DFT results

DD-PBE0 predicts that Cl interstitial in amorphous In-Ga-Zn-O (In:Ga:Zn = 5:1:6) (Fermi level at the conduction band edge, relative to ½Cl2) (remark: a learned potential made the glass; not checked against measurements) has a site-to-site standard deviation of the formation energy in charge state -1 of 0.29 eV.
hybrid DFT (HSE06) predicts that an O vacancy with one H inside, in amorphous InNbO (cation ratio In:Nb = 5:1) (at EF = E_CBM, against ½O2 and ½H2) (remark: a learned potential made the glass; not checked against measurements; single trapped electrons weren't searched, and may be lower in hybrids; some of its traps are shallow in r2SCAN, and may ionise in a larger cell) has a site-to-site standard deviation of the formation energy in charge state -1 of 0.40 eV.